DFT results

- second transition state in the aqueous cleavage of the Si-O bond of SiF3-OAl(OH)3⁻ (a cluster model of a silicate of Al) by water, 3 further explicit waters, in pure water, associative path; at this point: H transfer: B3LYP-D4/C-PCM Si–O(leaving group) distance 1.604 Å, magnitude of the imaginary vibrational frequency 466 1/cm
- gaseous Cr(NH2), name: amidochromium: ωB97M-V//ωB97X-D3(BJ) (remark: not checked against measurements) adiabatic ionization energy 6.92 eV